First-principles data

formula	case	functional	remark	result
SiO2 on the polar faces of 4H-SiC	Si atom (bonded to 4 O at 1.57 to 1.76 Å; 2.6 Å from the defect's centre; 5.4 Å into the amorphous SiO2 from the interface at the C face (000-1) of 4H-SiC) at an O vacancy (charge +2; 3.8 Å into the amorphous SiO2 from the interface at the C face (000-1) of 4H-SiC) in a stack	PBEsol ΔSCF on HSE06 geometries	atoms' shifts narrowly missed their lab check; one small model of the interface; atoms move off their sites; the frozen core made Si's shifts 12% too large in test molecules; includes this model's interface dipole	E<sub>B</sub>(Si 2p) − ⟨E<sub>B</sub>⟩(Si 2p inside defect-free 4H-SiC) 4.47 eV; initial-state contribution to the Si 2p core-level shift relative to the mean line position inside defect-free 4H-SiC 2.86 eV; final-state term of ΔBE(Si 2p) vs. avg. BE inside defect-free 4H-SiC 1.61 eV
SiO2 on Si(001)	Si atom (bonded to 1 F at 1.58 Å and 3 O at 1.60 to 1.62 Å; bonded to the added F; 3.2 Å into the amorphous SiO2 from the interface) at a Si dangling bond (backed by three O) with added F (charge 0; 2.9 Å into the amorphous SiO2 from the interface) in a stack	r2SCAN ΔSCF on HSE06 geometries	atoms' shifts narrowly missed their lab check; one small model of the interface; the frozen core made Si's shifts 12% too large in test molecules; includes this model's interface dipole	Si 2p core-level shift relative to the mean binding energy inside defect-free Si 4.47 eV